Computed values

Cd2ZnS2Te [P3m1]; DFT (PBEsol); formation energy: -0.50 eV atom⁻¹
L12 NiPt3 [Pm-3m]; DFT (r2SCAN); formation energy: -0.09 eV atom⁻¹
WRe2S5Te [Cm]; rVV10; formation energy: -0.42 eV atom⁻¹
ordered Ge0.875Sn0.125 [Cm]; DFT (r2SCAN); formation energy: 0.03 eV atom⁻¹